Computed values

## underdense amorphous InGaZnO$_{4}$ of density 5.24 g/cm³, In atom (bonded to 6 O; to 5 O without the defect; 3.79 Å from the defect) at an O vacancy holding two H (charge 0; as two H on metals; the missing O was bonded to 2 Ga and 1 Zn; nearest metals Ga at 1.9 Å, Zn at 2.1 Å, Ga at 2.2 Å, In at 3.4 Å and Ga at 3.7 Å)
r2SCAN results
remark: such values missed their lab check, which had only other elements; a learned potential made the glass
¹¹⁵In quadrupolar coupling constant C_Q: 220 MHz
η (EFG): 0.88

## ScCu$_{2}$Si$_{2}$ (scandium copper silicide) [I4/mmm]
RPBE + Boltzmann transport results
remark: the same calculation in r2SCAN missed its lab check
ρ$_{ph}$ along the a axis at 673 K: 25.9 μΩ cm
ρ$_{c}$(673 K), phonon-limited: 28.5 μΩ cm
direction-averaged phonon-limited resistivity at 673 K: 26.7 μΩ cm

## baddeleyite-type HfO$_{2}$, Co$_{Hf}$, total magnetization (μB): 5 for q = 0, 4 for q = -1
HSE06 results
remark: the same atoms are lower as another defect
offset ΔQ of the potential energy curve minima for charge states 0 and -1: 3.28 amu^½ Å
peak atomic displacement for the 0/-1 charge-state pair: 0.25 Å

## the aqueous conversion of [Fe(H2O)6]²⁺ (octahedral, quintet) to [Fe(H2O)5]²⁺ (trigonal bipyramidal, quintet), balanced by liquid water
PBE0-D3(BJ)/SMD//B3LYP-D4 with no outer waters results
remark: not checked against measurements
standard-state Gibbs free energy change (25 °C): 16.0 kJ mol⁻¹

## a-SiO$_{2}$ (4.1 OH/nm²), reaction [C5H8N2]H* + RuO4 → [C5H8N2]ORuO2(OH)* at a full inhibitor layer of 1,3-dimethylimidazol-2-ylidene (bound by IMe + H* → C5H9N2*; 0.7 per nm²), supercell area 1.45 nm², p$_{gas}$ = 10 Pa
transition-state theory on rev-vdW-DF2//r2SCAN+rVV10 results
remark: not checked against measurements; one patch of a glass that a learned potential made; the slab has a lower form; with estimated vibrations
Arrhenius parameter E$_{a}$ for the rate constant from the adsorbed state at 250 °C: 1.01 eV
log10 k$_{fwd}$ (k$_{fwd}$ in s⁻¹, adsorbed reactant) at 250 °C: 1.8
log10(k_−1/s⁻¹) for the reverse step at 250 °C: -6.4
log10 of the reactive uptake coefficient at 250 °C: -9.6

## thermal ALD of Ru on Ru(0001) using Ru(CH$_{2}$CHCHCH$_{2}$)(CO)$_{3}$ and H$_{2}$O, doses: 10 Pa for 2 s then 100 Pa for 10 s, with 5 s purges
a mean-field microkinetic model on rev-vdW-DF2 (worse than guessing on published processes) results
remark: this model missed its lab check; the precursor already loosens a ligand as it lands; the model has no sink for the precursor's carbon, so any that stays limits growth; rests on which adsorbates are assumed to crowd each other; the precursor may go on decomposing, so the real window may end far lower; the film may be impure
T$_{min}$ of the ALD window (scan range 50–400 °C): 325 °C

## amorphous In-Ga-Zn oxide (In:Ga:Zn = 2:1:1), O atom (bonded to 2 In and 1 Zn; 3.25 Å from the defect) at an O vacancy holding one H (charge -1; as H on metal; the missing O was bonded to 2 In and 1 Ga; nearest metals In at 1.9 Å, Ga at 2.1 Å, In at 2.3 Å, Zn at 2.7 Å and Zn at 3.2 Å)
HSE06 on r2SCAN geometries results
remark: such values missed their lab check; a learned potential made the glass; it may ionize in a larger cell; metals trap two of the electrons, and in HSE06 such forms are almost never as stable as charge +1
¹⁷O C_Q: -5.55 MHz

## the reaction SiH3Cl* → SiH2Cl* + H* on Si-terminated IrSi(011) (axes b < a < c)
r2SCAN+rVV10//rev-vdW-DF2 results
remark: the same calculation in rev-vdW-DF2 missed its lab check; the top lies below the separated reactants or products
reaction barrier measured from the adsorbed reactant: -0.03 eV
transition-state energy referenced to the vapour-phase reactant: -0.49 eV

## gas-phase dissociative ionization e⁻ + Ru(allyl)Br → RuBr + allyl⁺ + 2 e⁻
r2SCAN-D4//ωB97X-D3(BJ) results
remark: not checked against measurements
reaction threshold energy from thermochemistry at 0 K: 11.50 eV

## HfZrO$_{4}$ (hafnium zirconium oxide) [P$\bar{1}$], W$_{Zr}$, alloy with ordered site occupancies
DD-RSH-CAM results
remark: spin-orbit coupling matters here, and is left out; less sure for a partly filled d or f shell; a charge may not be stable; the carriers may be the host's own
double acceptor level (−/2−) above E$_{v}$: 6.08 eV
double acceptor level (−/2−) below E$_{c}$: 0.43 eV

## 4-layer stack of InSe in AbbA BaaB AbbA BaaB stacking, stacking sequence read from the bottom up, capital letters denote anions
optB86b-vdW results
remark: not checked against measurements
VB edge position relative to E$_{vac}$ on the upper side: -5.638 eV
E$_{C}$ − E$_{vac}$,top: -4.929 eV

## HfO$_{2}$ in the tetragonal P42/nmc phase with 3.12% gadolinium and 3.12% niobium substitution on the cation sublattice, fully relaxed Hf$_{30}$GdNbO$_{64}$ supercell, one special quasi-random structure
r2SCAN results
remark: not checked against measurements
shortest lattice parameter of the pseudocubic cell: 5.068 Å
intermediate pseudo-cubic cell parameter: 5.074 Å
length of the longest pseudocubic cell edge: 5.217 Å

## the gas-phase dissociation GeEtCl3 → GeCl3 + C2H5
PBE0-D3(BJ)//ωB97X-D3(BJ) results
remark: not checked against measurements
dissociation energy at 0 K: 3.12 eV

## adsorbed SiF$_{3}$ on Ir(111)
r2SCAN+rVV10//rev-vdW-DF2 results
remark: the same calculation in rev-vdW-DF2 missed its lab check
E$_{f}$ [HF(g)/SiH$_{4}$(g)/H$_{2}$(g) reference]: -5.64 eV

## Mo adatom on Si-precovered Mo(110) (14.3 Si/nm²), supercell area of 1.12 nm²
rev-vdW-DF2 results
remark: the surface itself rearranges
d$_{min}$(Mo–Si), adsorbate Mo to surface Si: 2.45 Å
shortest Mo_ads–Mo_surf distance: 2.52 Å

## SiH$_{4}$* + Cl* -> SiH$_{3}$* + HCl* on Cu (111)
optB88-vdW//rev-vdW-DF2 results
remark: not checked against measurements
ΔE$_{rxn}$ (species adsorbed separately): 0.63 eV